HSEsol gives the (010) facet of AuKSe in Cmcm, No. 63 (t_film = 16.3 Å) a calculated smallest valence-to-conduction band gap at the same k-point of 2.756 eV. HSE12s gives Cl2NbSe2 in P-1, No. 2 a calculated smallest valence-to-conduction band gap at the same k-point of 2.005 eV. HSE06+D3 gives a two-dimensional structure of At2Cd in P-3m1, No. 164 (2-layer slab) a calculated smallest valence-to-conduction band gap at the same k-point of 2.560 eV. HISS gives the (010) surface of BeZnS2 in Cm (9.0 Å film) a calculated smallest valence-to-conduction band gap at the same k-point of 4.627 eV. HSE06 gives the (100) facet of AlIn3N5Sc in Imm2, No. 44 (t_film = 6.9 Å) a calculated smallest valence-to-conduction band gap at the same k-point of 1.673 eV. GW (G0W0@PBEsol) predicts that a sheet of CdI2-type CaI2 in P-3m1 (2 layers) has a calculated smallest valence-to-conduction band gap at the same k-point of 6.827 eV. HSE06 predicts that the (11-20) facet of La2PtSe in P63/mmc, No. 194 (t_film = 6.2 Å) has a calculated smallest valence-to-conduction band gap at the same k-point of 0.349 eV. r2SCAN+SOC gives the (101) surface of rutile SnO2 in P42/mnm (13.3 Å film) a calculated smallest valence-to-conduction band gap at the same k-point of 1.323 eV. In experiments on SnO2 (P42/mnm), the band gap is 3.6 eV (n-type). HSEsol gives the (010) facet of F8MgSrZn2 in Cmmm, No. 65 (t_film = 7.0 Å) a calculated smallest valence-to-conduction band gap at the same k-point of 6.907 eV. HISS predicts that the (100) facet of PbS2 in Pnnm, No. 58 (t_film = 10.8 Å) has a calculated smallest valence-to-conduction band gap at the same k-point of 1.401 eV. HSE06 predicts that the (010) facet of Sc2Te3 in Immm, No. 71 (t_film = 14.4 Å) has a calculated smallest valence-to-conduction band gap at the same k-point of 1.092 eV. HSE06@PBE gives the (100) facet of AlGa2P3 in C2, No. 5 (t_film = 11.6 Å) a calculated smallest valence-to-conduction band gap at the same k-point of 1.935 eV. HISS predicts that a two-dimensional structure of AcOSbSe2 in P4/nmm, No. 129 (1L) has a calculated smallest valence-to-conduction band gap at the same k-point of 0.484 eV. LDA gives the (11-20) surface of ZnInAsTe in R3m (6.4 Å film) a calculated smallest valence-to-conduction band gap at the same k-point of 0.790 eV. r2SCAN+D4 gives BCa2FN2 in Pnma, No. 62 a calculated smallest valence-to-conduction band gap at the same k-point of 3.475 eV. HSE06 predicts that the (110) facet of AsBa2BiCd in Cmc21, No. 36 (t_film = 4.6 Å) has a calculated smallest valence-to-conduction band gap at the same k-point of 1.204 eV. optB86b-vdW predicts that Pb3SSe2 in P-3m1, No. 164 has a calculated smallest valence-to-conduction band gap at the same k-point of 0.381 eV. HISS predicts that the (101) facet of AtFRa in P4/nmm, No. 129 (t_film = 8.3 Å) has a calculated smallest valence-to-conduction band gap at the same k-point of 3.547 eV. rMS-RPBEl predicts that the (100) facet of GaI2 in C2, No. 5 (t_film = 12.4 Å) has a calculated smallest valence-to-conduction band gap at the same k-point of 2.804 eV. HSE06 gives the (110) facet of rutile F2Mg in P42/mnm, No. 136 (t_film = 13.1 Å) a calculated smallest valence-to-conduction band gap at the same k-point of 8.277 eV. In the lab, bulk F2Mg (P42/mnm) shows a band gap of 12.0 eV. r2SCAN gives the (11-20) facet of AsIn4P2Sb in P3m1, No. 156 (t_film = 4.3 Å) a calculated smallest valence-to-conduction band gap at the same k-point of 2.024 eV. HISS+SOC gives a two-dimensional structure of Bi2In3SbTe9 in Cm, No. 8 (1L) a calculated smallest valence-to-conduction band gap at the same k-point of 1.032 eV. HSEsol+SOC gives the (110) facet of Pb6S5Te in P2/m, No. 10 (t_film = 11.0 Å) a calculated smallest valence-to-conduction band gap at the same k-point of 0.876 eV. r2SCAN+D4 predicts that the (101) facet of Al2Se4Zn in I-42m, No. 121 (t_film = 14.6 Å) has a calculated smallest valence-to-conduction band gap at the same k-point of 2.561 eV. Experiment gives bulk Al2Se4Zn (I-4) a band gap of 3.5 eV (single crystal, 298 K). HSE06 predicts that the (110) facet of Cu2S3Sn in Cmc21, No. 36 (t_film = 11.4 Å) has a calculated smallest valence-to-conduction band gap at the same k-point of 1.228 eV. vdW-DF-C09 gives Ba4P2O in Cmce a calculated smallest valence-to-conduction band gap at the same k-point of 1.171 eV. rVV10 predicts that a two-dimensional structure of Hf2S3Se3Zr in P31m, No. 157 (1L) has a calculated smallest valence-to-conduction band gap at the same k-point of 1.437 eV. HSEsol gives the (010) facet of F2O3Sr4 in C2/m, No. 12 (t_film = 3.6 Å) a calculated smallest valence-to-conduction band gap at the same k-point of 3.172 eV. HSE06 predicts that a (11-20) film of MgTi3O6 (about 8 Å thick (on the ordered crystal's own axes), with Se for the outermost O) has a calculated smallest valence-to-conduction band gap at the same k-point of 0.885 eV. HSE06 predicts that the (110) facet of AgCl3Mg in P21/m, No. 11 (t_film = 13.1 Å) has a calculated smallest valence-to-conduction band gap at the same k-point of 4.220 eV. HISS predicts that the (11-20) facet of ordered AlP0.2Sb0.8 in R3m, No. 160 (t_film = 6.4 Å) has a calculated smallest valence-to-conduction band gap at the same k-point of 0.854 eV. HSE06 gives the (101) facet of Br2Cl4K2S in I4/m, No. 87 (t_film = 5.7 Å) a calculated smallest valence-to-conduction band gap at the same k-point of 3.103 eV.